First-principles data

With r2SCAN+rVV10, we obtain for Br$_{6}$Cs$_{2}$Li$_{2}$Pb (C2/m, No. 12) an energy offset between the first and second valence bands of 0.57 eV.

With r2SCAN+rVV10, we obtain for Cs2CdCl3F (Immm) an energy offset between the first and second valence bands of 0.09 eV.